- ZrO<sub>2</sub> [#29], -1% biaxial strain parallel to (001): r2SCAN hole mass (harmonic mean over directions) 1.995 m_e, energy relative to the unstrained cell 3.210 meV/atom, mean in-plane stress, positive in tension -4.613 GPa
- PbCdO<sub>2</sub> [#99], 6 GPa: PBE hole mass (harmonic mean over directions) 0.382 m_e
- ordered SnS<sub>0.25</sub>Se<sub>1.75</sub> [#5], lattice fixed to that of Ge<sub>4</sub>SSe<sub>7</sub>: LDA hole mass (harmonic mean over directions) 0.237 m_e
- Pb2AlTaO6 [P4/mmm]: r2SCAN hole mass (harmonic mean over directions) 0.505 m_e
- MoTiLi<sub>2</sub>O<sub>6</sub> [#146], +3% biaxial strain parallel to (11-20): PBE (remark: doubtful) hole mass (harmonic mean over directions) 2.447 m_e
- YLuO<sub>3</sub> [#156]: PBEsol hole mass (harmonic mean over directions) 0.800 m_e, shear modulus (Hill average) 50.08 GPa, Young's modulus (Hill average) 136.0 GPa, elastic constant C11 272.3 GPa, elastic constant C12 159.7 GPa
- SnBaS<sub>2</sub> [#14], -1% axial strain in the [010] direction: r²SCAN+rVV10 hole mass (harmonic mean over directions) 0.501 m_e, energy relative to the unstrained cell 0.443 meV/atom, uniaxial stress, positive in tension -0.488 GPa
- Ge<sub>2</sub>CO<sub>6</sub> [#5]: PBEsol hole mass (harmonic mean over directions) 3.528 m_e